pristine RuAl (110) facet, Ru atom (bonded to 7 C, and to 2 Al of the surface) of intact adsorbed tricarbonyl(2,3-dimethylbutadiene)ruthenium, coverage 1.00 per nm² / PBEsol ΔSCF on r2SCAN+rVV10 geometries (remark: its lab check passed, but had no case like this; at best metastable, as a reacted form is lower; less sure for a transition metal in a compound) / XPS chemical shift of Ru 3d5/2 from the substrate component 1.52 eV